HfTi2SiO8 (Pmmm) / LAK / hole mass (harmonic mean over directions) 2.355 m_e
In2GaAlO6 (Cm) / PBE (remark: doubtful) / hole mass (harmonic mean over directions) 3.590 m_e
Cs2LiLaI6 (Fm-3m) / PBE (remark: doubtful) / hole mass (harmonic mean over directions) 1.072 m_e
Sc2Ge2Se5 (P-3m1) / rVV10 / hole mass (harmonic mean over directions) 0.741 m_e
21R-SiC (R3m), +1.5% uniaxial strain along [1-100], other dimensions held / GFN1-xTB (tight binding) / hole mass (harmonic mean over directions) 0.857 m_e; vs measured: SiC (6H, P63mc): hole mass = 1 m_e (p-type, Hall measurements)
vacancy-ordered double perovskite Rb2SnBr6 (Fm-3m) / RPBE (remark: doubtful) / hole mass (harmonic mean over directions) 1.898 m_e
HfZrO4 (I41/a), +2% biaxial strain in the (001) plane / PBE (remark: doubtful) / hole mass (harmonic mean over directions) 1.466 m_e
In2AlSb3 (Imm2) / PBE (remark: doubtful: the gap is so narrow that the bands may be inverted) / hole mass (harmonic mean over directions) 0.052 m_e